adsorbed HfF₄ on the Si₀.₅Ge₀.₅(100)-2×1 surface with singly H-terminated dimers (one H per dimer atom) (0.82 intact molecules per nm²) was studied in r2SCAN+rVV10 (remark: one random arrangement of the alloy), where its shortest bond from adsorbate Hf to surface H equals 2.44 Å and its maximum adsorption-induced Hf–F bond length change equals 0.024 Å.